Calculated properties

PBEsol run on monoclinic ordered Mg0.4Zn0.6O [Cm], Al atom occupying a Zn lattice site (AlZn) (site 2 of 3), Al doping level: 11.1% finished: lattice parameter along the a axis = 10.67 Å, unit-cell parameter b = 3.238 Å, cell length c = 7.900 Å, average distance from the dopant site to its 4 nearest neighbors = 1.800 Å, per-atom volume change ΔV/V0 = 0.039 %